DFT results

According to r2SCAN+rVV10//rev-vdW-DF2, Si(CH3)(N(C(CH3)(NCH(CH3)2))(CH(CH3)2)) adsorbed on Co(0001) (remark: the same calculation in rev-vdW-DF2 missed its lab check) has an energy of formation from CH4(g), SiH4(g), NH3(g) and H2(g) of 5.54 eV. At the r2SCAN+rVV10 level, a substrate-free Hf0.5Zr0.5O2 film 8 cation layers thick, cut parallel to the (011) plane of the monoclinic P21/c crystal (ordering: alternating Hf/Zr planes, biaxial strain: -3%, adsorbates: none) (remark: not checked against measurements) shows an average bond length of 2-fold coordinated O at the surface with the higher vacuum level of 1.98 angstrom, an average Bader charge of O bonded to 2 cations at the surface with the higher vacuum level of -1.23 e, an average bond length of 3-fold coordinated O at the surface with the higher vacuum level of 2.12 angstrom and an average Bader charge of O bonded to 3 cations at the surface with the higher vacuum level of -1.32 e. At the ωB97M-V/C-PCM//B3LYP-D4 level, acid hydrolysis of the Al–As bond in the AlAs cluster model AlCl2(H2O)-AsH2 by aqueous H3O⁺ (with 3 extra water molecules treated explicitly, 1 mol L⁻¹ etchant, via hydrolysis) (remark: this method missed its lab check; the metal has fewer neighbors than in many solids, so may react far more easily than its film; the metal may hold too few waters; ωB97M-V's barriers on metals are below measured ones) shows a free energy of activation ΔG_act (25 °C, max. rise from reactants or any prior minimum) of 49.8 kJ mol⁻¹ and a log10 of the Eyring rate constant per bond (s⁻¹) at 25 °C and 1 M etchant of 4.1. At the BEEF-vdW on rev-vdW-DF2 geometries level, an ordered monolayer of the alkene C14H28 (Si-H* + R-CH=CH2 → Si-CH2CH2R*, R = dodecyl) on Si(111), with one H on each top Si atom (3.91 molecules per nm², 2 per cell) (remark: this kind of calculation missed its lab check; such changes were mostly too negative) shows a WF shift vs. uncoated substrate (flat-band vacuum-level step) of -0.75 eV. According to LAK on r2SCAN geometries, a Ga atom (bonded to 4 O; 3.48 Å from the defect) at interstitial H (charge -1; as H on metal; nearest metals In at 1.7 Å, Ga at 3.1 Å, Ga at 3.5 Å, Zn at 3.7 Å and Ga at 3.7 Å) in amorphous InGaZnO4 of low density (5.24 g/cm³) (remark: such values missed their lab check; a learned potential made the glass; usually not the lowest form at this charge) has a C_Q (e²qQ/h) of ⁷¹Ga of 15.1 MHz. According to r2SCAN ΔSCF on r2SCAN+rVV10 geometries, a C atom (bonded to 3 H and C; one of 3 alike) of intact adsorbed tBuNH2 on bare NiAl (110) substrate (θ = 1.08 nm⁻²) (remark: not checked against measurements) has an initial-state part of the C 1s shift (relative to C bonded to 3 H and C in gaseous tBuNH2, after adding the adsorbate-free surface's work function) of 1.41 eV. According to r2SCAN, Mo at the (11-23)[1-100] symmetric tilt grain boundary in hcp Ru (one solute atom per 0.83 nm²) (remark: this method missed its lab check) has an E_seg,min (from a bulk Ru substitutional site, negative if bound) of -0.34 eV. At the transition-state theory on rev-vdW-DF2//r2SCAN+rVV10 (no better than guessing on published processes) level, the initial uptake of W(CO)6 after the inhibitor (dimethylamino)trimethylsilane (100 Pa; a full layer wherever it stays) on bare TiN(100) versus amorphous SiO2 with 4.1 OH per nm² (precursor at 10 Pa) (remark: this method missed its lab check on sticking probabilities; first steps on ideal surfaces, not a film's selectivity; one patch of a glass that a learned potential made; the limits are for a further step that takes 1 s or no time; the slab has a lower form; this approach missed its lab check on selectivity; uptake on SiO2 is rough) shows a lower end of the estimated range of log10 of the TiN(100) versus SiO2 uptake-rate ratio at 150 °C of 21.9, a lower end of the estimated range of log10 of the TiN(100) versus SiO2 uptake-rate ratio at 250 °C of 14.9, an upper limit of log10 of the uptake rate on TiN(100) over that on SiO2 at 150 °C of 27.6 and an upper limit of log10 of the uptake rate on TiN(100) over that on SiO2 at 250 °C of 22.7. At the r2SCAN ΔSCF on r2SCAN+rVV10 geometries level, a surface Ir atom (bonded to 9 Ir, and to C of the adsorbate; 0.3 Å above the adsorbate-free surface's top heavy atom; one of 2 alike) beside reacted Mo(CO)6 (split into C4MoO4 (on Ir) and 2 × CO (on Ir)) on adsorbate-free Ir(111) (θ = 0.98 nm⁻²) (remark: its lab check passed, but had no case like this; other products may be lower) shows an Ir 4f7/2 binding energy (referenced to the Fermi level, calibrated to one measured line) of 61.04 eV, a ΔEB(Ir 4f7/2) relative to the substrate line of 0.23 eV, an initial-state contribution to the Ir 4f7/2 core-level shift relative to the substrate peak of -0.10 eV and a final-state relaxation term in BE(Ir 4f7/2) − BE(substrate Ir 4f7/2) of 0.33 eV. According to PBE0-D3(BJ)/SMD//B3LYP-D4, the aqueous cleavage of the Al-O bond of Al(OH)2(H2O)-OSi(OH)3 (a cluster model of a silicate of Al) by acid hydrolysis with H3O⁺ (with 3 extra water molecules treated explicitly, 1 mol L⁻¹ etchant, via hydrolysis) (remark: this method missed its lab check; includes the metal's uptake of water; the metal may hold too few waters; forms with a further bridge, which can be much lower, were left out) has a ΔGRC relative to isolated reactants (T = 25 °C) of -16.4 kJ mol⁻¹, a transition-state Gibbs energy with respect to the separated reactants (Al–O scission, 25 °C) of 19.7 kJ mol⁻¹ and a ΔGPC relative to isolated reactants (T = 25 °C) of -1.6 kJ mol⁻¹. According to transition-state theory on r2SCAN+rVV10, the reaction N-H* + Ru(EtCp)2 → N-Ru(EtCp)* + EtCpH (Ru(EtCp)2 = bis(ethylcyclopentadienyl)ruthenium) at a full inhibitor layer of 2,2,6,6-tetramethyl-3,5-heptanedione (enol) (bound by Hthd + NH2* → C11H19O2* + NH3; 1.7 per nm²), less one molecule per cell, on amorphous Si3N4 with 4.3 NH2 and 4.3 NH per nm² (1.16 nm² cell, gas at 10 Pa) (remark: not checked against measurements; crowded by its periodic images; its edge-sharing tetrahedra may be unusually reactive; one patch of a glass that a learned potential made; the reference layer relaxed to a lower form; the slab has a lower form; with estimated vibrations) has an Arrhenius activation energy Ea with the adsorbed state as initial state, T = 250 °C of 2.45 eV, a log10 A (s⁻¹), reaction from the adsorbed state, 250 °C of 12.9, a log10 of the first-order rate constant for reaction of the adsorbed species, in s⁻¹, at 250 °C of -10.6 and a log10 of the forward rate per site in s⁻¹ at 250 °C, ignoring the reverse reaction of -15.8. According to rev-vdW-DF2, an adatom of oxygen on the CoSi2(111) surface terminated by silicon atoms (weakest-bound of 5 O_ads per cell (10.1 nm⁻²), lowest-energy site, the rest coadsorbed) (remark: the layer reconstructs the surface, and other reconstructions may be lower; metastable, as a structure with a displaced host atom lies lower) has a maximum host displacement Δr_max due to all O atoms in the cell of 2.38 angstrom and a total host strain energy E_strain from all O atoms in the cell of 3.68 eV. At the r2SCAN + Boltzmann transport with a constant relaxation time level, 1T-TiSe2 (P-3m1) (geometry optimized at the r²SCAN level) (remark: this method missed its lab check on Hall coefficients for a constant mean free path; without dispersion, so weakly bound layers or chains may lie too far apart; it has a gap, or nearly one, in some functional, so may be no metal; the lattice has imaginary phonons at 295 K in one or more functionals; the mean Hall coefficient's sign depends on the scattering that is assumed; so anisotropic that a polycrystal's value can lie far from the mean) shows an ordinary Hall coefficient R0 at 295 K in a weak field parallel to a (negative for electron-like carriers) of -41.0 ×10⁻¹⁰ m³/C, an ordinary Hall resistivity per unit field ρH/B at 295 K for weak B along c (negative for electron-like conduction) of 143 ×10⁻¹⁰ m³/C and an ordinary ⟨RH⟩ (295 K, B → 0, orientation average) of 20.1 ×10⁻¹⁰ m³/C. According to DD-PBE0 on HSE06 geometries, the V_Al defect in alpha-Al2O3 (charge -1, spin 1, about C1 symmetry, nucleus: O with 3 Al at 1.87 to 1.94 Å, with the most spin, mean of 2 alike) has a ¹⁷O hyperfine coupling (Axx + Ayy + Azz)/3 of -29.2 MHz, a ¹⁷O anisotropic HFCC A_aniso (A∥ = A_iso + 2A_aniso) of -63.9 MHz, a ¹⁷O quadrupole coupling constant of -13.9 MHz and a net spin within the atom's Voronoi cell of 0.827 electrons. According to r2SCAN+rVV10//rev-vdW-DF2, SiHBr* → SiBr* + H* on the Si-terminated tetragonal MoSi2(112) surface (remark: the same calculation in rev-vdW-DF2 missed its lab check; the barrier may be too low, as DFT didn't follow the whole path) has an activation barrier relative to the adsorbed reactant of 0.68 eV. According to detailed balance with unit sticking on RPBE//rev-vdW-DF2, MoOBr3 adsorbed on Mo(111) (remark: the same calculation in rev-vdW-DF2 missed its lab check on binding energies; some starts fell apart, so it may be short-lived) has a log10 of the thermal desorption rate constant k_des in s⁻¹ at 200 °C of -20.9, a log10 of the thermal desorption rate constant k_des in s⁻¹ at 300 °C of -14.0 and a log10 of the thermal desorption rate constant k_des in s⁻¹ at 400 °C of -9.2. At the transition-state theory on ωB97M(2)//PBE0-D3(BJ) level, the gas-phase reaction Li(OEt) → Li(OH) + C2H4 (remark: not checked against measurements) shows a log10 of the high-pressure-limit rate constant in s⁻¹ at 200 °C of -13.7, a log10 of the high-pressure-limit rate constant in s⁻¹ at 300 °C of -8.9 and a log10 of the high-pressure-limit rate constant in s⁻¹ at 400 °C of -5.6. At the transition-state theory on ωB97M-V//r2SCAN+rVV10 level, the ligand transfer O* + COCl2 → O-COCl* + Cl*, which hands Cl to a top Hf atom (originally bonded to 5 O) on bare a-HfO2 (1.19 nm² slab cell) (remark: not checked against measurements; one patch of a glass that a learned potential made) shows a log10 of the surface reaction rate constant in s⁻¹ at 150 °C, from the adsorbed state of 6.4, a log10 of the surface reaction rate constant in s⁻¹ at 250 °C, from the adsorbed state of 7.6 and a log10 of the surface reaction rate constant in s⁻¹ at 350 °C, from the adsorbed state of 8.5. According to PBE0-D3(BJ)//ωB97X-D3(BJ), the homogeneous gas reaction in which TaCl5 and Al(CH3)3 swap ligands to yield Ta(CH3)Cl4 and Al(CH3)2Cl (remark: not checked against measurements) has a H(products) − H(reactants) at 298 K of -42.2 kJ mol⁻¹. According to rev-vdW-DF2, the band of the bend of OH bonded to Si (mixed with the bend of OH bonded to Hf and Si; Si-O stretch of OH bonded to Si; the 2nd highest in wavenumber of 3 such; one mode per cell) at the reacting site after the step O-H* + Hf(OMe)4 → O-Hf(OMe)3* + MeOH on (101)-oriented alpha-cristobalite SiO2 with 4.9 Q3 Si-OH surface sites per nm² (1.6 nm² per periodic cell) (remark: not checked against measurements; the product may have lower forms) has an IR intensity per cell with the field normal to the surface of 0.2 km/mol. At the HSE06 level, dangling bond on a silicon atom with two Si and one O nearest neighbors, in the vicinity of the HfO2/Si(001) interface (0.6 Å into the Si from interface 2, the lower (001) face of Si against HfO2, total charge +1, reaction: Si-H + H on an anion → bare Si + H2) (remark: one path at one site in one model; the reactants have a lower arrangement; this method missed its lab check) shows a ΔEIS relative to a lone neutral dangling bond, H2 gas and a hole at Ev of Si of -1.85 eV. At the r2SCAN + spin-orbit coupling level, BaSb3 (C2/m) (r2SCAN-relaxed structure, c < b < a) (remark: without dispersion, so weakly bound layers or chains may lie too far apart) shows a ⟨vF⟩ of 5.32 ×10⁵ m/s. At the transition-state theory on rev-vdW-DF2//r2SCAN+rVV10 level, the reaction Mo(MeCp)(CO)2(NO) → Mo(MeCp)(CO)2(NO)* (between the inhibitors; Mo(MeCp)(CO)2(NO) = dicarbonyl(methylcyclopentadienyl)(nitrosyl)molybdenum) at a full inhibitor layer of bis(dimethylamino)dimethylsilane (bound by SiMe2(NMe2)2 → SiC4H12N* + C2H6N*; 1.1 per nm²) on bare TiN(100) (1.78 nm² cell, gas at 10 Pa) (remark: not checked against measurements; from a constrained structure, not a true saddle; its electronic state is in doubt; the top may be a constrained point on the way into the layer; with estimated vibrations) shows a log10 of the net rate per site in s⁻¹ at 150 °C, ignoring competing reactions of -3.1, a log10 of the net rate per site in s⁻¹ at 250 °C, ignoring competing reactions of -3.1 and a log10 of the net rate per site in s⁻¹ at 350 °C, ignoring competing reactions of -4.0. According to PBEsol, ferroelectric orthorhombic (Pca2_1) Hf0.25Zr0.75O2 with 3.12% uncompensated oxygen vacancies (per O site) (cell and ions relaxed to zero stress, single Zr24Hf8O62 SQS cell, single-domain state, 1 along the long axis, 3 along P measured from the fluorite phase) (remark: not checked against measurements) has a piezo coefficient d33 of -4.1 pm/V, a piezo coefficient d31 of -1.5 pm/V, a piezo coefficient d32 of -2.5 pm/V, a piezo coefficient d15 of -2.7 pm/V, a piezo coefficient d24 of 8.9 pm/V and a d33,f (clamped film, along c) of -5.52 pm/V.